First-principles data

Q: What does PBEsol give for orthorhombic TiIrSi2(010) in Pmc21 (9.3 Å thick film)?
A: The average nearest-neighbour interatomic distance is 2.390 Å, the film thickness measured between the outermost atomic centers is 8.771 Å and the minimum nearest-neighbour distance is 2.303 Å.

Q: What does PBEsol give for trigonal ScInGaN3(11-20) in P3m1 (4.8 Å thick film)?
A: The average nearest-neighbour interatomic distance is 2.069 Å, the film thickness measured between the outermost atomic centers is 3.440 Å and the minimum nearest-neighbour distance is 1.941 Å.